Simulation summary

## BaYNO (P4/mmm)
PBEsol results
ΔE<sub>f</sub>: -1.84 eV/atom

## intermetallic Pt<sub>7</sub>Ga (Fm-3m, No. 225)
r²SCAN+SOC results
ΔE<sub>f</sub>: -0.21 eV/atom

## BaMg2Cu2 (I4/mmm)
optB88-vdW results
ΔE<sub>f</sub>: -0.12 eV/atom

## Rb2ZrBr6 (Fm-3m)
r²SCAN+D3(BJ) results
ΔE<sub>f</sub>: -2.06 eV/atom

## A15 Cr<sub>3</sub>Pt
r2SCAN results
ΔE<sub>f</sub>: 0.22 eV/atom

## AgCuIn<sub>2</sub>S<sub>2</sub>Te<sub>2</sub> (C2, No. 5)
r²SCAN+D4 results
ΔE<sub>f</sub>: -0.46 eV/atom

## intermetallic Pd<sub>2</sub>Al<sub>3</sub>Sn (Pn-3m, No. 224)
RPA@r²SCAN results
ΔE<sub>f</sub>: -0.59 eV/atom

## NaAlSiO<sub>4</sub> (I-4, No. 82)
PBEsol results
ΔE<sub>f</sub>: -2.81 eV/atom
experimental value: NaAlSiO4 (nepheline, P63): formation enthalpy = -2092.8 kJ/mol (298 K)

## nickel tin antimonide Ni<sub>2</sub>SnSb (P-6m2, No. 187)
PBEsol results
ΔE<sub>f</sub>: -0.33 eV/atom

## RbMgH<sub>2</sub>F (P4/mmm, No. 123)
WC results
ΔE<sub>f</sub>: -1.40 eV/atom

## intermetallic Ti<sub>3</sub>Mn<sub>2</sub>Pd (P4/mmm, No. 123)
PBEsol results
ΔE<sub>f</sub>: -0.45 eV/atom

## scandium ruthenium phosphide Sc<sub>6</sub>RuP<sub>2</sub> (P-62m, No. 189)
r²SCAN+D3(BJ)-ATM results
ΔE<sub>f</sub>: -0.95 eV/atom